Calculated properties

Compound	Symmetry	Method	Shear modulus μ [GPa]	Elastic modulus [GPa]
Nb2AsS10	P2_12_12, #18	r²SCAN+D4	10	25
In2Te	P-3m1	r²SCAN+rVV10	18	44
barium palladium arsenide BaPd2As2	I4/mmm, #139	r²SCAN+rVV10	38	100
Sr2CaRh intermetallic	Cmcm, #63	r²SCAN+rVV10	13	32
AlTaO4 (aluminum tantalate)	C2/m, #12	r²SCAN	88	229
Ba3MnNb2O9 (barium manganese niobate)	P-3m1, #164	r²SCAN	76	194
TlAsO2	Cc, #9	r²SCAN+rVV10	9	25
sodium lithium magnesium germanide NaLiMgGe	F-43m, #216	r²SCAN+rVV10	30	72
Na2AsTe3	P2_1/c, #14	r²SCAN+rVV10	5	14
FeNbO4 (iron(III) niobate)	C2/m, #12	r²SCAN+U	61	165
TaGeH	P-6m2, #187	r²SCAN	114	282
spinel Lu2CdSe4	-	r²SCAN+rVV10	20	55